Q: What does r2SCAN+rVV10 give for an inhibitor layer of acetic acid (bound by AcOH → C2H3O2* + ½ H2) on W(110) (clean surface) (supercell area of 1.48 nm²) (remark: this method missed its lab check on layers' densities and losses)?
A: The maximum coverage before sites run out or added molecules gain over 1.6 eV less than the first is 7.4 molecules per nm².

Q: What does PBE0-D3(BJ)/SMD//B3LYP-D4 give for the wet-etch step in which aqueous HF2⁻ breaks the Si-O bond of the SiO2 cluster model Si(OH)3-OSiH3 (with 4 extra explicit water molecules and 1 M etchant, via an associative route) (remark: this method missed its lab check)?
A: The largest free energy barrier at 25 °C measured from the reactants or any preceding minimum is 52.3 kJ/mol and the log10 of the pseudo-first-order Eyring rate constant per bond in s⁻¹ at 25 °C and 1 mol/L etchant is 3.6.

Q: What does HSE06 on r2SCAN+rVV10 geometries give for (Zn, Ti)-codoped AlN in the rocksalt structure (16.7% and 16.7% of cation sites, respectively) (no applied stress, one SQS realization with cell contents Al32Zn8Ti8N48) (remark: the same calculation in r2SCAN+rVV10 missed its lab check)?
A: The relative energy (wurtzite phase = 0) is 254.9 meV per formula unit.

Q: What does rev-vdW-DF2 give for the elementary step Mo(NH)(CO)3* → MoN(CO)3* + H* on β-Mo2N(001) (Mo/N termination)?
A: The TS N···H distance (bond cleavage) is 1.46 Å, the ν_imag of the transition state (magnitude, slab frozen) is 1224 cm^-1, the net Bader charge of the adsorbate at the transition state is -2.32 e and the ΔZPE‡ (forward) is -0.22 eV.

Q: What does scalar-relativistic r2SCAN give for an isolated pair of neutral Sc and Y atoms (lowest electronic state found, head-on collision, by centre-of-mass energy) (remark: not checked against measurements)?
A: The distance of closest approach r0 at E = 1 eV is 1.951 Å, the distance of closest approach r0 at E = 3 eV is 1.818 Å, the distance of closest approach r0 at E = 10 eV is 1.593 Å, the distance of closest approach r0 at E = 30 eV is 1.346 Å, the distance of closest approach r0 at E = 100 eV is 1.060 Å and the distance of closest approach r0 at E = 300 eV is 0.813 Å.

Q: What does HSE06 give for a magnesium-for-silicon substitution adjacent to an oxygen-for-nitrogen substitution in β-silicon nitride [P6_3/m] (charge 0, spin 1/2, on the N site with 3 Si at a mean 1.74 Å, about C1 symmetry, nucleus: N with 3 Si at 1.74 to 1.77 Å, 2.85 Å from the atom with the most spin)?
A: The smallest-magnitude principal value of the ¹⁴N hyperfine tensor is 1.25 MHz, the ¹⁴N A-tensor eigenvalue of intermediate magnitude is 1.26 MHz, the A(¹⁴N) principal value (largest in magnitude) is 16.8 MHz and the part of the ¹⁴N hyperfine constant a_iso due to core-electron spin polarization is -5.02 MHz.

Task: estimate the r2SCAN molecular dynamics result for a recoil event initiated on the silicon sublattice of cubic silicon [Fd-3m] (single 15.7 eV recoil event, 4 Si nearest neighbours, 144-atom supercell at 0 K, initial velocity ~3° from [211] and 22° from the vector to one of those neighbours, aimed to miss the Si atom 2.2 Å ahead by 0.9 Å) (remark: from the last frame, without relaxing).
Answer: number of surviving Si vacancies 1, total number of atoms left in interstitial, off-lattice or antisite positions 1, number of atoms that replaced another atom of the same element 1 and final displacement of the primary knock-on atom 0.2 Å

Q: What does RPBE ΔSCF on r2SCAN+rVV10 geometries give for a C atom (bonded to 3 H and N; one of 4 alike) of intact adsorbed SiMe2(NMe2)2 on clean (110) surface of NiAl (areal coverage of 1.08 per square nanometer) (remark: not checked against measurements; the hole is probably overscreened in this small cell)?
A: The ΔBE(C 1s) vs. C bonded to 3 H and N in Me2Si(NMe2)2(g) after adding Φ of the adsorbate-free surface is -0.21 eV.

Task: estimate the r2SCAN+rVV10 result for C2H6 adsorbed on bare Ru(0001) (coverage 0.99 per nm², intact) (remark: this method missed its lab check).
Answer: E_ads (negative for stable adsorption) -0.38 eV

Task: estimate the LAK on r2SCAN geometries result for a Ga atom (bonded to 4 O; 2.55 Å from the defect) at interstitial H (charge -1; as H on metal; nearest metals Ga at 1.6 Å, Ga at 2.5 Å, Ga at 2.5 Å, In at 2.9 Å and Ga at 3.2 Å) in amorphous indium-gallium oxide (1:1 In:Ga) (remark: such values missed their lab check; a learned potential made the glass; usually not the lowest form at this charge).
Answer: gallium-71 quadrupolar coupling C_Q 17.7 MHz

Task: estimate the PBEsol result for monoclinic P21/c ZrO2 with 3.12% cation-site Ca doping and 1.56% of O sites vacant for charge compensation (+3% biaxial strain relative to the polar phase's (111) plane, lowest-energy orientation for this phase, one Zr31CaO63 SQS cell) (remark: not checked against measurements).
Answer: direction-averaged clamped-strain static permittivity 22.1, out-of-plane static permittivity at fixed strain, long axis about 55° and twofold axis about 55° from the film normal, with the normal inside the obtuse monoclinic angle 22.4, ε∞ (mean) 5.37, lowest principal low-frequency permittivity at constant strain, electronic plus ionic 18.0, intermediate principal static dielectric constant at constant strain 23.3 and highest principal component of the static clamped-strain permittivity 24.8

Task: estimate the r2SCAN+rVV10 result for atomic oxygen on hydrogen-terminated germanium (111) with one hydrogen per top-layer germanium atom (surface concentration 0.80E14 cm-2) (remark: at best metastable, as a reacted form is lower in r2SCAN+rVV10; a bond of the surface opens).
Answer: d_min(O_ads-Ge_surf) 1.77 Å

Task: estimate the DLPNO-CCSD(T)/CBS//B3LYP-D4 plus ωB97M-V/SMD solvation result for the aqueous cleavage of the Si-Br bond of Si(SiH3)3-Br (a cluster model of silicon after a halogen's etch) by water (helped by HF) (3 further explicit waters, etchant at 1 mol/L, associative path) (remark: this method missed its lab check; the change with temperature is unreliable; rough, as its top isn't a saddle).
Answer: log10 of the pseudo-first-order Eyring rate constant per bond in s⁻¹ at 80 °C and 1 mol/L etchant 4.9

Q: What does LAK ΔSCF on r2SCAN geometries give for an O atom (neighbours Ga at 1.85 Å (which has 4 O), Ga at 1.85 Å (4 O), Zn at 2.01 Å (3 O); 2.92 Å from the defect) at interstitial H (charge -1; as H on metal; nearest metals Zn at 1.7 Å, In at 2.2 Å, In at 2.2 Å, Ga at 2.9 Å and In at 3.3 Å) in amorphous InGaZnO4 of low density (4.75 g/cm³) (remark: not checked against measurements; a learned potential made the glass; usually not the lowest form at this charge; includes a lasting rearrangement of the glass; without the cell's charged background, about 0.2 eV higher per unit of positive charge)?
A: The ΔBE(O 1s) relative to the O mean in the defect-free film is -0.09 eV.

Q: What does r2SCAN with HSE06 band edges give for As on S's site in zinc-blende CdS [F-43m] (remark: may be too deep; a charge may not be stable; this method missed its lab check)?
A: The E(2+/+) - E_VBM is 0.31 eV and the E_CBM - E(2+/+) is 1.79 eV.

Q: What does harmonic transition-state theory on r2SCAN+rVV10//rev-vdW-DF2 give for the reaction Al(CH3)3Br* → Al(CH3)2Br* + CH3* on Mo(321) (remark: the same calculation in rev-vdW-DF2 missed its lab check on barriers; the saddle is mainly another motion than the bond's breaking)?
A: The lg(k_fwd/s⁻¹) at 200 °C is 10.5, the lg(k_fwd/s⁻¹) at 300 °C is 10.9, the lg(k_fwd/s⁻¹) at 400 °C is 11.1 and the lg(k_rev/s⁻¹) at 300 °C, site-normalised, unit coverages is -3.5.

Task: estimate the rev-vdW-DF2 result for the reaction Ni(Cp)* → Ni(cyclo[CCHCHCHCH])* + H* on Ni-terminated δ-Ni2Si(100) (axes b < a < c).
Answer: TS C···H distance (bond cleavage) 1.91 Å, ν_imag of the transition state (magnitude, slab frozen) 489 cm^-1, net Bader charge of the adsorbate at the transition state -0.72 e and ΔZPE‡ (forward) -0.18 eV

Task: estimate the PBEsol result for cubic MgAg2In [Fm-3m] (remark: not checked against measurements; the lattice has imaginary phonons at 295 K in one or more functionals).
Answer: combined area of the spin-up and spin-down Fermi surfaces 25.8 Å⁻², Fermi velocity averaged over the Fermi surface 14.1 ×10⁵ m/s and DOS at EF 0.210 states/(eV atom)

Task: estimate the CCSD(T)//ωB97X-D3(BJ) result for the electron-induced loss of a singly charged bromine cation from gas-phase AlOBr leaving neutral AlO and 2 free electrons (remark: not checked against measurements).
Answer: thermochemical threshold at 0 K 15.40 eV

Q: What does r2SCAN+rVV10 give for wurtzite AlN with 16.7% Zn and 16.7% Hf on the cation sublattice (zero stress, single Al32Zn8Hf8N48 SQS, monodomain state)?
A: The frozen-ion piezoelectric stress coefficient e33 is -0.59 C/m2, the e33, ionic part is 2.70 C/m2 and the clamped-ion elastic constant C33 is 417 GPa.

Task: estimate the scalar-relativistic r2SCAN result for an isolated Ru⁰–In⁰ atom pair (lowest-lying state found, classical elastic scattering, repulsive part of the interaction, vs. relative kinetic energy) (remark: not checked against measurements).
Answer: momentum-transport cross section for collisions at 100 eV 5.20 Å², momentum-transport cross section for collisions at 300 eV 3.32 Å², momentum-transport cross section for collisions at 1000 eV 1.87 Å² and momentum-transport cross section for collisions at 3000 eV 1.03 Å²

Task: estimate the scalar-relativistic CCSD(T) result for an isolated Ti⁰–W⁰ atom pair (lowest-lying state found, classical elastic scattering, repulsive part of the interaction, vs. relative kinetic energy) (remark: not checked against measurements; less sure, as one determinant describes the pair poorly).
Answer: momentum-transport cross section for collisions at 100 eV 3.89 Å², momentum-transport cross section for collisions at 300 eV 2.57 Å², momentum-transport cross section for collisions at 1000 eV 1.48 Å² and momentum-transport cross section for collisions at 3000 eV 0.795 Å²

Task: estimate the B2GP-PLYP-D3(BJ)//ωB97X-D3(BJ) result for gaseous HfMe⁺ (singlet, cation of: methylhafnium).
Answer: singlet–triplet splitting ΔEST (triplet minus singlet, no ZPE) 0.26 eV

Task: estimate the LAK on r2SCAN geometries result for an O atom (bonded to 1 Ga and 2 Zn; 3.81 Å from the defect) at interstitial H (charge +1; as a hydroxyl; nearest metals Ga at 2.4 Å, Zn at 2.6 Å, Zn at 2.7 Å, Zn at 2.8 Å and Ga at 3.2 Å) in a-InGaZnO (In:Ga:Zn = 1:3:6) (remark: such values missed their lab check; a learned potential made the glass).
Answer: ¹⁷O NMR quadrupolar coupling parameter C_Q 2.24 MHz